Calculated properties

one titanium atom incorporated on the nickel sublattice of NiAl at 4.3 Å below the aluminum-terminated (100) face by rev-vdW-DF2 (remark: this method missed its lab check on pure metals; the clean slab may be magnetic) -> E_f(Ti_Ni) vs. solid Ti and FM bulk Ni 1.88 eV